DFT results

r²SCAN+rVV10 run on a-GeS2, reaction Ge-S + HCl → Ge-Cl + H-S of one molecule with one Ge-S bond, pre-reaction complex at one 2.34 Å bond chosen for a low-energy transition state, attacked Ge bonded to 2 S, leaving S bonded to 2 Ge, Ge–S–Ge angle 83° (remark: a learned potential made the glass) finished: r(Ge_attacked–S_leaving) = 2.34 angstrom, d(Ge–Cl) between the attacked atom and the Cl from the molecule = 3.10 angstrom, separation between the incoming molecule's Cl and the transferred H = 1.32 angstrom, interatomic distance between the departing S and the migrating H = 4.18 angstrom